Calculated properties

1. Nb3B4 (010) (#71), 6.6 Å film: DFT (r2SCAN) surface energy 3.8 J/m²
2. Nb3V4Sn2 (P-3m1), (11-20) surface, 4.5 Å film: hybrid DFT (HSE06) (remark: doubtful: it includes the strain energy of another functional's geometry) surface energy 1.9 J/m²
3. Cu2Al (I41/amd), (001) surface, 16.7 Å film: r²SCAN+D3(BJ)-ATM surface energy 1.9 J/m²
4. ZrBi (001) (#198), 11.5 Å film: r²SCAN+rVV10+SOC (remark: doubtful: it includes the strain energy of another functional's geometry) surface energy 1.1 J/m²
5. YHfIr2 (110) (#123), 4.5 Å film: DFT-PBEsol surface energy 1.6 J/m²
6. Ta11Nb (010) (#65), 20.9 Å film: rev-vdW-DF2 (remark: doubtful: it includes the strain energy of another functional's geometry) surface energy 2.7 J/m²
7. W5Mo4 (101) (#139), 11.9 Å film: HSEsol (remark: doubtful: it includes the strain energy of another functional's geometry) surface energy 4.2 J/m²
8. VTi3C3N (11-20) (#160), 6.0 Å film: DFT-PBEsol surface energy 3.6 J/m²
9. imiterite Ag2HgS2 (010), 3.9 Å film: DFT-PBEsol surface energy 0.6 J/m²
10. Y5Bi4S (I4/m), (110) surface, 6.8 Å film: DFT-PBEsol surface energy 0.9 J/m²
11. Sc3Cu2 (101) (#123), 12.6 Å film: PET-OMat-S (machine-learned potential) surface energy 1.3 J/m²
12. Mg5Y (101) (#123), 13.3 Å film: r²SCAN+D3(BJ) surface energy 1.1 J/m²